{"compound": "Ag3HS2", "space_group": "R-3m, rhombohedral", "method": "DFT-r2SCAN", "total magnetic moment per atom [μ_B/atom]": 0.00}
{"compound": "Ti2Be2Al", "space_group": "Fdd2", "method": "DFT-r2SCAN", "calculated E_gap [eV]": 0.00}